Calculated properties

At the HSE06 level, H interstitial near the amorphous Al2O3/amorphous In3GaZn2O8 interface (site in a-In3GaZn2O8 at 0.5 Å from interface no. 1, bound to 1 O in the +1 state and to 1 In plus 1 Zn in the -1 state) (remark: one site in one model; a metastable level; the glass itself may hold the carrier; this method missed its lab check; includes rebonding) shows a vertical transition level relative to the a-In3GaZn2O8 valence band maximum, q = -1 → 0 of 0.24 eV, a Franck-Condon relaxation energy in charge state 0 after the vertical transition from -1 of 1.20 eV and a mass-weighted distortion ΔQ (0/-1) of 7.4 amu^½ Å.